Calculated properties

According to r²SCAN, La$_3$N$_2$S in #164 has a ⟨V$_{Bader}$⟩(La) of 21.0 Å3, a ⟨V$_{Bader}$⟩(N) of 17.3 Å3 and a ⟨V$_{Bader}$⟩(S) of 27.0 Å3.
At the r²SCAN level, AuRh$_2$Ti$_2$ in #127 shows a ⟨V$_{Bader}$⟩(Ti) of 9.6 Å3, a ⟨V$_{Bader}$⟩(Rh) of 18.8 Å3 and a ⟨V$_{Bader}$⟩(Au) of 21.1 Å3.
According to r2SCAN+rVV10, U$_2$YK$_3$Se$_6$ in #12 has a ⟨V$_{Bader}$⟩(K) of 21.4 Å3, a ⟨V$_{Bader}$⟩(Y) of 15.6 Å3, a ⟨V$_{Bader}$⟩(U) of 22.9 Å3 and a ⟨V$_{Bader}$⟩(Se) of 38.8 Å3.
At the r²SCAN level, Sn$_3$AlAu$_4$Sr$_2$ in #115 shows a ⟨V$_{Bader}$⟩(Sr) of 19.9 Å3, a ⟨V$_{Bader}$⟩(Au) of 29.2 Å3, a ⟨V$_{Bader}$⟩(Al) of 12.5 Å3 and a ⟨V$_{Bader}$⟩(Sn) of 23.6 Å3.